DFT results

formula, symmetry, system, theory, remark, result, expt.
Sc2Ti2Sn2N(001), "I4/mmm, tetragonal", 22.1 Å film, WC, -, N(E) within ~0.2 eV of EF 0.723 states/eV per atom, -
Nb2Se3, P3m1, "sheet, 2 layers", HISS, doubtful, electron work function 5.5 eV, -
Ga4AlAs5, Imm2, "(100) surface, 8.1 Å film", HSE06@PBE, -, calculated smallest valence-to-conduction band gap at the same k-point 1.689 eV, "Al0.2Ga0.8As (alloy, F-43m): band gap = 1.7 eV (film, host layers of quantum well solar cell)"
Sc3Co2RhPt6, C2/m, -, GGA-PBEsol, -, volumetric mass density 14.33 g cm⁻³; mean distance to the closest neighbouring atom 2.714 angstrom; unit-cell edge length a 9.518 angstrom; unit-cell parameter b 5.514 angstrom; lattice constant c 6.740 angstrom; lattice angle β of the conventional cell 90.35 degrees, -
Ba2LaTaO6, "R-3, rhombohedral", "calcium substituting for tantalum (CaTa), 1 in 4", GGA-PBEsol, -, ΔE_sub 8.5 eV, -
CdZnHg2Se3Te, "Cm, monoclinic", -, Stillinger-Weber (force field), -, "isotropic shear modulus μ (Hill approximation) 22.94 GPa; Young's modulus (Voigt–Reuss–Hill average) 60.33 GPa; highest zone-center phonon frequency of the computed cell 289.4 cm^-1; E_mix (ref. CdHg3Se3Te and CdZn3Se3Te, both R3m) 4.425 meV atom⁻¹; Poisson's ratio (Voigt–Reuss–Hill average) 0.315; polycrystalline longitudinal sound velocity 3.485 km s⁻¹", -
Hg3ZnS2Se2, "Pmm2, orthorhombic", "neutral zinc-site vacancy (VZn), 32-atom cell, from the pure elements", MS0, doubtful: it includes the strain energy of another functional's geometry, ΔEf 2.9 eV, -
Nb2WTiO8, "Cmmm, orthorhombic", -, r²SCAN, -, heat of formation -2.7 eV/atom, -
Ti6Zn5CoN2, Cm, close pair, HSE, -, N(E) within ~0.4 eV of EF 0.501 states/eV per atom, -
HfZrN2(010), "Pmmn, orthorhombic", 9.0 Å film, GGA-PBEsol, -, surface energy 1.7 J/m^2, -
beryllium diphosphide(001), "P4_12_12, tetragonal", 17.0 Å film, GGA-PBEsol, -, surface energy 0.9 J/m^2, -
Sn2TeSe6, -, "neutral Sn-on-Se antisite (next to 1 Sn and 2 Te) in a sheet, 27-atom cell", HSE, -, height difference Δz between the highest and lowest atoms 3.744 angstrom; mean radial displacement of the defect's first coordination shell (positive outward) 0.003 angstrom; maximum host-atom displacement 0.858 angstrom, -
Ba2Au3Zn4Al, "P-4m2, tetragonal", -, optB88-vdW, -, N(E) within ~0.4 eV of EF 0.494 states/eV per atom, -
SnPt3Se8, "P-3m1, trigonal", "indium substituting for platinum (InPt) (site 1 of 2), 1 in 9", r²SCAN, doubtful: it includes the strain energy of another functional's geometry, ΔE_sub -0.1 eV, -
Hf4Ti4Ni3Pd, "Pm, monoclinic", -, r²SCAN, -, average distance between Ni and its 9 nearest neighbours 2.707 angstrom; average distance between Pd and its 9 nearest neighbours 2.771 angstrom, -
zinc metasilicate, "Ibam, orthorhombic", "bismuth substituting for silicon (BiSi), 1 in 8", rev-vdW-DF2, -, total spin magnetic moment of the cell 1 μB; max. atomic spin moment ms 0.191 μB, -
Nb4BSi, P4/mcc, "(101) surface, 7.6 Å film", r²SCAN, -, electron work function 3.6 eV, -
HfTi3Pd2, P4mm, "(110) surface, 4.4 Å film", r²SCAN, -, calculated VBM–CBM gap 0.0 eV, -
YBO2Se(100), "Cmc2_1, orthorhombic", 5.6 Å film, r²SCAN, -, VBM depth below vacuum 5.3 eV, -
Al5P2Sb3, I-4m2, "(100) surface, 8.3 Å film", HSE12s, -, calculated VBM–CBM gap 1.2 eV, -
RhNiSi2Ge2, "Cm, monoclinic", -, MACE-MPA-0 (machine-learned potential), -, "E_mix (ref. RhNiSi4 and RhNiGe4, both R-3m) 29.99 meV atom⁻¹", -
MgZn2, C2/c, "(001) surface, 9.6 Å film", GGA-PBEsol, -, N(E) within ~0.2 eV of EF 0.279 states/eV per atom, -
Na3LaCl6, R-3, "(11-20) surface, 7.0 Å film", PBEsol+D3(BJ), doubtful: it includes the strain energy of another functional's geometry, surface energy 0.3 J/m^2, -
Ta6CrAlC4, P-6m2, "neutral Cr vacancy, 48-atom cell", HSE, -, N(E) within ~0.4 eV of EF 0.237 states/eV per atom; spin polarization near EF 27.81 %; total spin magnetic moment of the cell 7.072 μB; max. atomic spin moment ms 3.196 μB, -